First-principles data

When electrons as charge carriers in triclinic CuZn$_3$InS$_5$ (P1, triclinic) is calculated with HSE06 with spin–orbit coupling, the thermopower S with 1e+18 carriers/cm³ at 300 K is -292 μV K⁻¹, the thermopower S with 1e+19 carriers/cm³ at 300 K is -120 μV K⁻¹ and the thermopower S with 1e+20 carriers/cm³ at 300 K is -32 μV K⁻¹.
When electrons as charge carriers in monoclinic Cu$_2$SnS$_3$ (Cc, monoclinic) is calculated with HSE06 with spin–orbit coupling, the thermopower S with 1e+18 carriers/cm³ at 300 K is -221 μV K⁻¹, the thermopower S with 1e+19 carriers/cm³ at 300 K is -85 μV K⁻¹ and the thermopower S with 1e+20 carriers/cm³ at 300 K is -28 μV K⁻¹.
We ran r2SCAN with spin–orbit coupling on electrons as charge carriers in rhombohedral Sc$_3$O$_3$(PO$_4$) (R3m, rhombohedral) and found that its thermopower S with 1e+18 carriers/cm³ at 300 K is -761 μV K⁻¹, its thermopower S with 1e+19 carriers/cm³ at 300 K is -563 μV K⁻¹, its thermopower S with 1e+20 carriers/cm³ at 300 K is -364 μV K⁻¹ and its thermopower S with 1e+21 carriers/cm³ at 300 K is -162 μV K⁻¹.
When electrons as charge carriers in alpha-Ca$_2$P$_2$O$_7$ is calculated with HSE06 with spin–orbit coupling, the thermopower S with 1e+18 carriers/cm³ at 300 K is -406 μV K⁻¹, the thermopower S with 1e+19 carriers/cm³ at 300 K is -215 μV K⁻¹ and the thermopower S with 1e+20 carriers/cm³ at 300 K is -71 μV K⁻¹.